Simulation summary

* ThCd₂ (112̄0) surface in P6/mmm, thickness t = 7.5 Å: BEEF-vdW (remark: doubtful: it includes the strain energy of another functional's geometry) surface energy γ 0.93 J m⁻²
* Cu5Al2 in R-3m, (0001) surface, 14.3 Å film: BEEF-vdW (remark: doubtful: it includes the strain energy of another functional's geometry) surface energy γ 1.33 J m⁻²
* La₂Y₃ (101̄1) surface in R3̄m, thickness t = 9.3 Å: PET-OMAD-S (machine-learned potential) surface energy γ 0.79 J m⁻²
* hR24-tungsten triboride (101̄0) surface, thickness t = 6.0 Å: GGA-PBEsol surface energy γ 3.86 J m⁻²
* ordered Mg₀.₈Zn₀.₂Y (101) surface in P4/mmm, thickness t = 10.8 Å: SevenNet-0 (machine-learned potential) surface energy γ 0.76 J m⁻²
* RuCoNiAl (100) surface in I4̄m2, thickness t = 5.4 Å: MACE-MPA-0 (machine-learned potential) surface energy γ 2.30 J m⁻²
* MgScRhPd (110) surface in F4̄3m, thickness t = 11.2 Å: PET-MAD-S 1.6 (machine-learned potential) surface energy γ 1.54 J m⁻²
* BaLa₅Sb₆ (010) surface in C2/m, thickness t = 6.9 Å: BLYP (remark: doubtful: it includes the strain energy of another functional's geometry) surface energy γ 0.82 J m⁻²
* SrPtIn in P-62m, (10-10) surface, 19.7 Å film: r2SCAN+SOC (remark: doubtful: it includes the strain energy of another functional's geometry) surface energy γ 0.84 J m⁻²
* AgCu in P4/nmm, (100) surface, 7.1 Å film: PET-MAD-S 1.6 (machine-learned potential) surface energy γ 1.35 J m⁻²
* Ag2GeSSe2 in Cmc21, (010) surface, 7.1 Å film: PET-OMAD-S (machine-learned potential) surface energy γ 0.17 J m⁻²
* MnFe₂CoNi₂ (110) surface in P4mm, thickness t = 3.5 Å: HSEsol (remark: doubtful: it includes the strain energy of another functional's geometry) surface energy γ 1.74 J m⁻²
* ScAuAg (100) surface in P4/nmm, thickness t = 8.8 Å: r2SCAN+SOC surface energy γ 1.66 J m⁻²
* Rb₂NiH₄ (100) surface in I4/mmm, thickness t = 14.6 Å: GGA-PBEsol surface energy γ 0.23 J m⁻²
* RbLiO (100) surface in Pnma, thickness t = 9.7 Å: r²SCAN surface energy γ 0.53 J m⁻²
* copper molybdate-III (100) surface, thickness t = 9.3 Å: PET-OMat-S (machine-learned potential) (remark: not the ground state) surface energy γ 1.95 J m⁻²
* Sc₃BiTe₂ (001) surface in Immm, thickness t = 12.4 Å: HSE (remark: doubtful: it includes the strain energy of another functional's geometry) surface energy γ 0.68 J m⁻²
* YNiSiN (100) surface in P4/nmm, thickness t = 9.0 Å: r2SCAN+rVV10 surface energy γ 2.09 J m⁻²
* ordered Cs₀.₅Rb₀.₅CdP (112̄0) surface in P3̄m1, thickness t = 6.6 Å: mBEEF (remark: doubtful: it includes the strain energy of another functional's geometry) surface energy γ 0.40 J m⁻²
* ordered Hf₀.₅Zr₀.₅Zn₂ (100) surface in Immm, thickness t = 4.3 Å: HSE (remark: doubtful: it includes the strain energy of another functional's geometry) surface energy γ 1.53 J m⁻²
* Mg₄ScRh₅ (110) surface in P4/mmm, thickness t = 8.8 Å: r2SCAN+SOC (remark: doubtful: it includes the strain energy of another functional's geometry) surface energy γ 1.73 J m⁻²
* HfTaAg (101) surface in P4/nmm, thickness t = 12.8 Å: DFT-LDA (remark: doubtful: it includes the strain energy of another functional's geometry) surface energy γ 2.30 J m⁻²
* Mg₅LaY₂ (100) surface in I4/mmm, thickness t = 10.6 Å: r²SCAN surface energy γ 0.98 J m⁻²
* NbW₂Mo (110) surface in Fm3̄m, thickness t = 6.7 Å: SOGGA (remark: doubtful: it includes the strain energy of another functional's geometry) surface energy γ 3.54 J m⁻²